LaMg₄Zn₂ in P4₂/mnm, No. 136 by r²SCAN → unscreened plasma energy of the conduction electrons 3.42 eV, minimum unscreened plasma energy over polarizations 3.26 eV, lowest volume plasmon energy E_p 11.42 eV, localized surface plasmon resonance quality factor −ε_1/ε_2 at 633 nm 0.97, solar absorptance α_s (opaque) 29 %, VLT (10 nm film) 25 %
SrRhZn₃ in C2/m, No. 12 by r²SCAN → unscreened plasma energy of the conduction electrons 4.02 eV, minimum unscreened plasma energy over polarizations 2.18 eV, lowest volume plasmon energy E_p 11.09 eV, localized surface plasmon resonance quality factor −ε_1/ε_2 at 633 nm 0.56, solar absorptance α_s (opaque) 36 %, VLT (10 nm film) 37 %
CaRhZn₄ in Pmma, No. 51 by r²SCAN → unscreened plasma energy of the conduction electrons 4.12 eV, minimum unscreened plasma energy over polarizations 3.26 eV, lowest volume plasmon energy E_p 12.78 eV, localized surface plasmon resonance quality factor −ε_1/ε_2 at 633 nm 0.91, solar absorptance α_s (opaque) 32 %, VLT (10 nm film) 35 %
Au₂BiSb in Pmmn, No. 59 by r2SCAN+rVV10 → unscreened plasma energy of the conduction electrons 7.01 eV, minimum unscreened plasma energy over polarizations 6.45 eV, lowest volume plasmon energy E_p 11.62 eV, localized surface plasmon resonance quality factor −ε_1/ε_2 at 633 nm 0.63, solar absorptance α_s (opaque) 26 %, VLT (10 nm film) 26 %
Ba₂Y₃Se₆ in C2/m, No. 12 by r2SCAN+rVV10 → unscreened plasma energy of the conduction electrons 2.54 eV, minimum unscreened plasma energy over polarizations 2.35 eV, lowest volume plasmon energy E_p 1.11 eV, photon-energy span of the clear window above the plasmon 1.94 eV, solar absorptance α_s (opaque) 76 %, VLT (10 nm film) 91 %
Ni3CuBe2 in P4/mmm by r²SCAN → unscreened plasma energy of the conduction electrons 5.57 eV, lowest volume plasmon energy E_p 16.48 eV, localized surface plasmon resonance quality factor −ε_1/ε_2 at 633 nm 0.50, solar absorptance α_s (opaque) 34 %, VLT (10 nm film) 25 %, energy width ΔE of the hyperbolic window 0.00 eV
Ba₂Ag₃AuBi₄ in P4̄m2, No. 115 by r2SCAN+rVV10 → unscreened plasma energy of the conduction electrons 3.98 eV, minimum unscreened plasma energy over polarizations 1.76 eV, lowest volume plasmon energy E_p 10.65 eV, solar absorptance α_s (opaque) 48 %, VLT (10 nm film) 26 %, energy width ΔE of the hyperbolic window 0.00 eV
La₅Pt₆ in Cmmm, No. 65 by r²SCAN → unscreened plasma energy of the conduction electrons 3.70 eV, minimum unscreened plasma energy over polarizations 3.31 eV, lowest volume plasmon energy E_p 11.14 eV, solar absorptance α_s (opaque) 49 %, VLT (10 nm film) 26 %, energy width ΔE of the hyperbolic window 0.00 eV
BaCu₅ZnP₂ in P4/mmm, No. 123 by r²SCAN → unscreened plasma energy of the conduction electrons 4.50 eV, minimum unscreened plasma energy over polarizations 3.49 eV, lowest volume plasmon energy E_p 12.75 eV, solar absorptance α_s (opaque) 51 %, VLT (10 nm film) 40 %, energy width ΔE of the hyperbolic window 0.00 eV
YPt₂Sn in P2₁/m, No. 11 by r²SCAN → unscreened plasma energy of the conduction electrons 4.43 eV, minimum unscreened plasma energy over polarizations 3.19 eV, lowest volume plasmon energy E_p 13.27 eV, localized surface plasmon resonance quality factor −ε_1/ε_2 at 633 nm 0.12, solar absorptance α_s (opaque) 39 %, VLT (10 nm film) 26 %
LaPdAlSi₂ in I4̄m2, No. 119 by r²SCAN → unscreened plasma energy of the conduction electrons 2.69 eV, minimum unscreened plasma energy over polarizations 2.57 eV, lowest volume plasmon energy E_p 15.30 eV, solar absorptance α_s (opaque) 46 %, VLT (10 nm film) 25 %, energy width ΔE of the hyperbolic window 0.00 eV
Ca₂Au₂In₃ in C2/m, No. 12 by r²SCAN → unscreened plasma energy of the conduction electrons 5.18 eV, minimum unscreened plasma energy over polarizations 4.27 eV, lowest volume plasmon energy E_p 10.80 eV, localized surface plasmon resonance quality factor −ε_1/ε_2 at 633 nm 0.78, solar absorptance α_s (opaque) 31 %, VLT (10 nm film) 29 %